Simulation summary

crystal, symmetry, functional, E_f [eV/atom], observed
Ni4Ca3Si4, I-43m, r²SCAN, -0.61, -
hcp Pr, P63/mmc, r²SCAN, 0.03, -
Co5Ga, P-62m, r²SCAN, -0.02, -
chalcopyrite CaGeN2, -, HSE06, -0.66, -
TiCrPdO6, P42nm, r²SCAN, -1.97, -
Zr3S4, Cmmm, r²SCAN, -1.81, -
Au3Nb, P4/mmm, r2SCAN+rVV10, -0.13, -
IrFeEr, Imma, r²SCAN, -0.67, -
CdClF, P4/nmm, r2SCAN+D4, -1.90, -
ScBiO3, R3c, r²SCAN, -2.54, -
SnHfO4, Cmmm, HSEsol, -2.73, -
cubic MoBaO3, -, r²SCAN, -2.64, formation enthalpy = -289 kcal/mol (298 K)
InBaSb, Pnma, r2SCAN+rVV10, -0.92, -
Sc3ZrO, Cm, r²SCAN, -1.26, -
alpha-NbO5P, -, r²SCAN, -2.69, -
defect chalcopyrite ZnGa2Se4, I-4, HSE06, -0.78, -
Hg3CuSe4, I-42m, PBEsol, -0.16, -
HgAs2, P-3m1, r2SCAN+D4, 0.02, -
V2C, P-3m1, r2SCAN+D4, -0.58, V2C (phase not stated): formation enthalpy = -147.4 kJ/mol
SnCa3Se4, R-3m, r²SCAN, -1.82, -
Be2CdHgS4, I-42m, r2SCAN+rVV10, -0.78, -
AuNiHf, P-6m2, r²SCAN, -0.33, -
Ga2TiO5, Cmcm, r²SCAN, -2.51, -
InBiO2, P63/mmc, r²SCAN, -1.36, -